Computed values

- KZn2BO3Cl2 in R32, +1.5% biaxial strain in the (0001) plane: SevenNet-l3i5 (machine-learned potential) lowest zone-center optical phonon frequency (negative if imaginary) 43.23 cm^-1
- BiInSb2Te6 in Cm: rVV10 lowest zone-center optical phonon frequency (negative if imaginary) 32.28 cm^-1
- VIrCo in P6$_{3}$/mmc, +0.75% biaxial strain in the (0001) plane: r2SCAN lowest zone-center optical phonon frequency (negative if imaginary) 113.8 cm^-1
- MnNiP$_{4}$ in P2/m: PBEsol lowest zone-center optical phonon frequency (negative if imaginary) 197.4 cm^-1
- titanium monofluoride in R$\bar{3}$m, at 1.5 GPa: r²SCAN+D3(BJ) lowest zone-center optical phonon frequency (negative if imaginary) 145.0 cm^-1
- bismuth niobate in C2/c, +2% biaxial strain in the (001) plane, other dimensions held: LC-ωPBE lowest zone-center optical phonon frequency (negative if imaginary) -73.88 cm^-1
- TaCr$_{2}$ in Fd$\bar{3}$m: PBEsol lowest zone-center optical phonon frequency (negative if imaginary) 153.8 cm^-1
- LaYV2O8 in I-4, -1% biaxial strain in the (100) plane: PBEsol lowest zone-center optical phonon frequency (negative if imaginary) 113.9 cm^-1, orientationally averaged electronic relative permittivity ε$_{r}$,∞ 5.066, long-wavelength refractive index n$_{∞}$ averaged over polarisation directions 2.251